Computed values

| formula | method | volume [Å³ per atom] |
|---|---|---|
| delta′-LiAl$_{3}$ | r²SCAN | 16.0 |